monoclinic gallia, O<sub>i</sub>, charge -1, spin 1/2, about Ci symmetry, nucleus: Ga with 4 O at 1.83 to 1.91 Å, 4.58 Å from the atom with the most spin, mean of 2 alike | r2SCAN on HSE06 geometries (remark: this charge is never the stable one; the isotropic part lacks core polarization; in a test radical the isotropic part was over 25% off the all-electron value) | isotropic hf interaction constant a of ⁶⁹Ga -6.30 MHz | axial hyperfine coupling constant b of ⁶⁹Ga (with A∥ = a + 2b) 0.47 MHz
wurtzite gallium mononitride, (H<sub>i</sub> + N<sub>i</sub>) complex, charge +1, spin 1/2, about C1 symmetry, nucleus: Ga with 4 N at 1.91 to 1.92 Å, 1.91 Å from the atom with the most spin | PBEsol on HSE06 geometries (remark: the isotropic part lacks core polarization) | isotropic hf interaction constant a of ⁶⁹Ga -54.4 MHz | axial hyperfine coupling constant b of ⁶⁹Ga (with A∥ = a + 2b) -1.41 MHz
indium gallium zinc oxide (space group P2/m), (N<sub>O</sub> + Vac<sub>In</sub>) complex, Ga and Zn ordered in rows, charge 0, spin 1, on the In site with 6 O at a mean 2.19 Å and the O site with 1 Ga and 3 In at a mean 2.15 Å, about C1 symmetry, nucleus: Ga with 5 O at 1.86 to 2.09 Å, 4.49 Å from the atom with the most spin | r2SCAN on HSE06 geometries (remark: the isotropic part lacks core polarization; in a test radical the isotropic part was over 25% off the all-electron value) | isotropic hf interaction constant a of ⁶⁹Ga -2.38 MHz | axial hyperfine coupling constant b of ⁶⁹Ga (with A∥ = a + 2b) 0.17 MHz